Simulation summary

With optB88-vdW//rev-vdW-DF2, we obtain for Mo((CH3)3CN)2(N(CH3)2)2 adsorbed on Si-terminated Mo5Si3(110) (remark: the same calculation in rev-vdW-DF2 missed its lab check; some starts fell apart, so it may be short-lived) an adsorption energy (negative if bound) of -2.44 eV and a formation energy (against Mo(s), CH4(g), NH3(g) and H2(g)) of 7.69 eV.

With optB88-vdW//r2SCAN+rVV10, we obtain for the reaction MoCl5 → MoCl4* + Cl* at a full inhibitor layer of phenol (bound by phenol + OH* → C6H5O* + H2O; 3.6 per nm²), less one molecule per cell, on amorphous Al2O3 with 7.2 OH per nm² (1.11 nm² cell) (remark: not checked against measurements; one patch of a glass that a learned potential made; the slab has a lower form) a reaction energy (from the separated reactants to the adsorbed products) of -0.57 eV.

Calculations on the 180° polarization domain wall on (10-10) in wurtzite-structure Al0.583Ga0.417N (IDB*-type inversion domain wall (zigzag), one random occupation of a 216-site cell) with HSE06 on r2SCAN+rVV10 geometries (remark: not checked against measurements) yield a wall energy of 286 mJ/m² and a mean barrier for the wall to move one step, held flat of 565 mJ/m².

Calculations on heavily doped InP (F-43m) with 3.7% substitution of In by Sn ([Sn] = 7.3×10²⁰ cm⁻³) (periodically repeated neutral impurity, at the pure host's r2SCAN+rVV10 lattice constants, SOC not included) with HSE06 on r2SCAN geometries (remark: this method missed its lab check; the sampled k-points may miss some valleys) yield a rise of the absorption edge (undoped host with as many electrons in jellium) of 1.085 eV, an optical effective mass (undoped host with as many electrons in jellium) of 0.271 m_e and a unscreened plasma energy (undoped host with as many electrons in jellium) of 1.92 eV.

With scalar-relativistic LDA, we obtain for the Nb + Re system (two neutral atoms in free space) (lowest state found, E(AB) − E(A) − E(B)) (remark: not checked against measurements; lacks spin-orbit coupling, which matters here) an interaction energy (1.1 Å apart) of 125.4 eV, an interaction energy (1.2 Å apart) of 72.11 eV, an interaction energy (1.3 Å apart) of 39.35 eV, an interaction energy (1.4 Å apart) of 19.16 eV, an interaction energy (1.5 Å apart) of 6.900 eV and an interaction energy (1.6 Å apart) of -0.332 eV.

Calculations on the vapor-phase ligand metathesis of SiH(CH3)3 with SiH2Cl2 giving SiCl(CH3)3 and SiH3Cl with r2SCAN-D4//ωB97X-D3(BJ) (remark: not checked against measurements) yield a reaction enthalpy at 298 K of -20.4 kJ/mol.

With r2SCAN+rVV10, we obtain for a Cl atom (in Cl3Ti; bonded to Ti, and to Hf of the surface) of reacted TiCl4 (split into Cl3Ti (on Hf and O) and Cl (on Hf)) on bare monoclinic HfO2(001) (coverage 0.95 per nm²) (remark: the surface is metastable, as it has a lower form; other products may be lower) a bond length Cl-Ti of 2.32 Å, a bond length Cl-Hf (to the surface) of 2.80 Å and a height above the adsorbate-free surface's top heavy atom of 1.5 Å.

With r2SCAN+rVV10//rev-vdW-DF2, we obtain for the cyclic adsorbate cyclo[CH2CH2CH2CH2CH2CH] on a W(110) slab (remark: the same calculation in rev-vdW-DF2 missed its lab check) a formation energy (against CH4(g) and H2(g)) of 3.89 eV.